Calculations on gaseous CoCp(CO)(N2)⁻ (doublet, in loosely held pieces, anion of: carbonyl(cyclopentadienyl)(dinitrogen)cobalt) with ωB97X-D3(BJ) yield a shortest Co-C distance of 1.687 Å and a shortest Co-N distance of 3.946 Å.